Calculated properties

Formula; System; Theory; Remark; Log10 of the uptake rate on oxidised Mo over that on SiO2 (250 °C); Log10 of the uptake rate on oxidised Mo over that on SiO2 (400 °C); Log10 of the uptake rate on oxidised Mo over that on SiO2 (550 °C)
amorphous MoO₃ (a proxy for native Mo oxide) versus amorphous SiO₂ at OH coverages of 4.1 and 4.1 nm⁻² respectively; initial uptake of MoOF4 with no inhibitor, precursor at 10 Pa; transition-state theory on rev-vdW-DF2//r2SCAN+rVV10 (no better than guessing on published processes); "this method missed its lab check on sticking probabilities; first steps on ideal surfaces, not a film's selectivity; one patch of a glass that a learned potential made; the slab has a lower form; this approach missed its lab check on selectivity; uptake on oxidised Mo is rough"; -2.8; -1.7; -1.1